{"compound": "beta-Si3N4", "space_group": "P63/m", "system": "P on Si's site, charge 0, spin 1/2, about C1 symmetry, nucleus: P with 4 N at 1.67 to 1.81 Å, part of the defect and with the most spin", "method": "hybrid DFT (HSE06)", "remark": "this charge is never the stable one; the isotropic part lacks core polarization", "smallest-magnitude principal value of the ³¹P hyperfine tensor [MHz]": 593, "intermediate-magnitude principal value of the ³¹P hyperfine tensor [MHz]": 594, "³¹P A-tensor principal component of greatest magnitude [MHz]": 962}
{"compound": "Ga1 P1", "system": "P interstitial, charge 0, spin 1/2, about Cs symmetry, nucleus: P with 1 P at 2.10 Å and 1 Ga at 2.24 Å, part of the defect and with the most spin", "method": "hybrid DFT (HSE06)", "remark": "the isotropic part lacks core polarization", "smallest-magnitude principal value of the ³¹P hyperfine tensor [MHz]": -126, "intermediate-magnitude principal value of the ³¹P hyperfine tensor [MHz]": -129, "³¹P A-tensor principal component of greatest magnitude [MHz]": 456}
{"compound": "zinc-blende InP", "space_group": "F-43m", "system": "O on P's site, charge 0, spin 1/2, about Td symmetry, nucleus: P with 4 In at 2.56 to 2.57 Å, 8.32 Å from the atom with the most spin, mean of 12 alike", "method": "hybrid DFT (HSE06)", "remark": "the isotropic part lacks core polarization", "smallest-magnitude principal value of the ³¹P hyperfine tensor [MHz]": 22.3, "intermediate-magnitude principal value of the ³¹P hyperfine tensor [MHz]": 22.4, "³¹P A-tensor principal component of greatest magnitude [MHz]": 27.4}